First-principles data

Compound; Space group; System; Method; Remark; Result; measured
trigonal Bi2K3Na2Rb; P3m1, trigonal; point defect v(K)^0 (next to 4 Bi, 1 K, 3 Na and 3 Rb), pure-element reservoirs, 32-atom supercell; PBEsol; -; ΔEf 1.08 eV; -
F6RbTe; -; (11-20) film, with a thickness of about 8 Å, orientation given in the ordered crystal's own axes; r2SCAN; -; E_vac − EF 7.00 eV; -
trigonal N3ScZr2; P-3m1, trigonal; (10-10) face, 8.3-Å-thick slab; TM; doubtful: it includes the strain energy of another functional's geometry; specific surface energy 3.38 J/m^2; -
trigonal AuCuInSn3; P3m1, trigonal; point defect Ga(Sn) (site 4 of 6), 1/18 substitution; PET-OMat-S (machine-learned potential); -; substitutional energy -0.13 eV; -
orthorhombic ordered Si0.5Sn0.5; Fmmm, orthorhombic; (001) face, hydrogen-terminated film, 21.9 Å thick; HSE06; doubtful; calculated direct gap Eg,dir 0.229 eV; -
rocksalt chromium nitride; Fm-3m, cubic; point defect Mg(Cr), 1/16 substitution; PBEsol; "not the ground state; doubtful: the k-mesh, or the interpolation on it, may be too coarse"; ΔV/V (per-atom volumes) 0.360 %; -
orthorhombic Cu5Ni6W; Cmmm, orthorhombic; -; r2SCAN; -; volume per atom 11.3 Å^3/atom; -
tetragonal Pt3Rh; P4/mmm, tetragonal; (110) face, 3.9-Å-thick slab; PBEsol; -; specific surface energy 2.33 J/m^2; -
tetragonal LaMgSi2; I4_1/amd, tetragonal; point defect Mg(Si)^0 (3-fold site), pure-element reservoirs, 32-atom supercell; PET-MAD-S 1.6 (machine-learned potential); -; ΔEf 0.64 eV; -
monoclinic Br4Cs2F2Ta; C2/m, monoclinic; -; PBEsol; -; wavenumber of the lowest-lying optical phonon at the Brillouin zone centre (negative if imaginary) 21.05 cm-1; -
orthorhombic NbPt3Ti2; Imma, orthorhombic; -; PET-OMat-S (machine-learned potential); -; volume per atom 15.8 Å^3/atom; -
cubic Cu2GaZr; Fm-3m, cubic; -; LDA; -; "DOS within ~0.2 eV of EF 0.300 states/eV per atom; Fermi velocity averaged over the Fermi surface 7.402 10⁵ m/s"; -
vysotskite (PdS); P42/m; Ca substituting for Pd (site 3 of 3), 1 in 16; r2SCAN+SOC; -; "calculated largest gap near EF 0.252 eV; calculated occupied-unoccupied gap 0.252 eV"; undoped PdS (P42/m): band gap = 1.6 eV
hexagonal GeMn2; P6_3/mmc, hexagonal; (10-10) face, 10.7-Å-thick slab; LDA; doubtful: it includes the strain energy of another functional's geometry; specific surface energy 2.28 J/m^2; -
orthorhombic AsHfMoSi7W2; Amm2, orthorhombic; dopants on nearby sites; PET-OMAD-S (machine-learned potential); -; pair binding energy (negative = bound) -0.071 eV; -
cubic Au2MgMn; Fm-3m, cubic; (110) face, 6.8-Å-thick slab; PBEsol; -; specific surface energy 1.13 J/m^2; -